First-principles data

r²SCAN run on VBO4 [#14] finished: density = 2.61 g/cc, decomposition energy ΔE_d (compound minus competing phases) = 14 meV atom⁻¹, cohesive energy E_c = 6.20 eV atom⁻¹
r²SCAN+rVV10 run on Li2GeSe3 [#9] finished: density = 3.86 g/cc, decomposition energy ΔE_d (compound minus competing phases) = -1 meV atom⁻¹, cohesive energy E_c = 3.46 eV atom⁻¹
r²SCAN run on Li20Al4H7F25 [Cm] finished: density = 2.30 g/cc, decomposition energy ΔE_d (compound minus competing phases) = 58 meV atom⁻¹, cohesive energy E_c = 4.19 eV atom⁻¹
r²SCAN run on TiMn3N4 [#221] finished: density = 6.00 g/cc, decomposition energy ΔE_d (compound minus competing phases) = 4 meV atom⁻¹, cohesive energy E_c = 5.12 eV atom⁻¹, density of states at the Fermi level = 0.33 per eV per atom